Computed values

Calculations on monoclinic ordered Zr0.5Hf0.5SeTe (space group P2/m) with rev-vdW-DF2 yield a density of states within about 0.2 eV of the Fermi level of 0.163 states/eV per atom.

With r2SCAN-L, we obtain for Sc2HfTe4 (space group Cmmm) a volume of 28.0 Å³ per atom.

Calculations on tetragonal TaNbCrRu (space group P4mm) with PBEsol yield a formation energy of -0.22 eV per atom.

Calculations on tetragonal K2HgSiSe4 (space group I-42m) with HSE06 (remark: without LO-TO splitting) yield a highest zone-center phonon frequency of 411 cm⁻¹.

With SCAN+rVV10, we obtain for cubic TaRuP (space group F-43m) a mean electron effective mass of 0.29 electron masses.

With r2SCAN50, we obtain for monoclinic Pb2O3 (space group P2_1/c) (under 4 GPa pressure) a calculated smallest direct gap of 4.732 eV.

With r2SCAN+SOC, we obtain for hexagonal AuRh (space group P-6m2) a density of states within about 0.2 eV of the Fermi level of 1.187 states/eV per atom, a largest spin moment on one atom of 0.928 μB and a largest orbital moment on one atom, in size of 0.046 μB.

With PET-OMAD-S (machine-learned potential), we obtain for trigonal MgCd2S2Te (space group P3m1) (under 3 GPa pressure) a volume of 25.6 Å³ per atom.

With PBEsol, we obtain for trigonal In7SnPb (space group P312) a formation energy of 0.00 eV per atom.

With HISS, we obtain for triclinic ZnInGaSe2STe (space group P1) a lowest optical phonon at the zone centre (negative if imaginary) of 68.48 cm⁻¹.

With PBEsol, we obtain for Zr6C2B (space group P-31m) a volume of 17.3 Å³ per atom.

With r2SCAN, we obtain for TiIrRhAl6 (space group P4mm) a density of states within about 0.2 eV of the Fermi level of 0.517 states/eV per atom.

Calculations on orthorhombic ordered BeTe0.75Se0.25 (space group Amm2) ((010) in-plane biaxial strain of +1%) with SCAN+rVV10 yield a calculated band gap of 2.01 eV.

With r2SCAN, we obtain for cubic RbKO (space group F-43m) a volume of 23.7 Å³ per atom.

With HSE06, we obtain for trigonal BaMgAu2Zn2 (space group P-3m1) (lattice fixed to that of BaMgAu2Al2) a calculated band gap of 0.00 eV.

With r2SCAN+rVV10, we obtain for ZrRuBr6 (space group P31m) a formation energy of -1.36 eV per atom.